| formula | system | functional | remark | O 1s core-level shift (CLS) from the mean O binding energy in the pristine film [eV] |
|---|---|---|---|---|
| melt-quenched amorphous InGaZnO$_4$ (quench rate 3 K/ps) | O atom (neighbours Ga at 1.82 Å (which has 4 O), Ga at 1.88 Å (4 O), In at 2.22 Å (6 O); 1.54 Å from the defect) at an O vacancy holding one H (charge +1; as H on metal; the missing O was bonded to 2 Ga and 1 Zn; nearest metals Ga at 1.8 Å, Ga at 2.0 Å, Zn at 2.7 Å, Zn at 2.9 Å and Zn at 3.2 Å) | LAK ΔSCF on r2SCAN geometries | not checked against measurements; a learned potential made the glass; without the cell's charged background, about 0.2 eV higher per unit of positive charge | 0.62 |